Computed values

Al3 As5 B1 Ga1 (R3m), R3m order with 29% unlike pairs; HSE06 hybrid DFT; lattice constant a 3.894 Å; lattice constant c 48.10 Å; density 4.228 g/cm³; mean distance to the nearest neighbour 2.338 Å
ZrRu3N4 (zirconium ruthenium nitride) (Cmmm); rev-vdW-DF2; density of states within about 0.2 eV of the Fermi level 0.951 states/eV per atom
HfTi2Pd4Sb4 (hafnium titanium palladium antimonide) (Ama2); HSE06 hybrid DFT; formation energy -0.8 eV per atom
CaMg2Hf9O3 (calcium magnesium hafnium oxide) (P-3m1); MACE-MPA-0 (machine-learned potential); formation energy -0.9 eV per atom